Computed values

monoclinic HfO2 [P21/c], Au on Hf's site, charge 0, spin 1/2, about C1 symmetry, nucleus: O with 2 Hf at 2.07 to 2.10 Å and 1 O at 2.36 Å, with the most spin by DFT-HSE06 (remark: this charge is never the stable one) -> ¹⁷O HFC principal value A_ii (lowest in magnitude) 71.8 MHz, ¹⁷O HFC principal value A_ii (second largest in magnitude) 74.0 MHz, ¹⁷O principal hyperfine coupling constant (largest in magnitude) -283 MHz, core-polarization contribution to the ¹⁷O isotropic hyperfine coupling constant 102 MHz
α-quartz silica [P3_221, trigonal], Fe interstitial defect, charge +2, spin 2, about C1 symmetry, nucleus: O with 2 Si at 1.67 Å and 1 Fe at 2.01 Å, 2.01 Å from the atom with the most spin, mean of 2 alike by DFT-HSE06 -> ¹⁷O HFC principal value A_ii (lowest in magnitude) -4.16 MHz, ¹⁷O HFC principal value A_ii (second largest in magnitude) -6.28 MHz, ¹⁷O principal hyperfine coupling constant (largest in magnitude) -9.99 MHz, core-polarization contribution to the ¹⁷O isotropic hyperfine coupling constant 1.48 MHz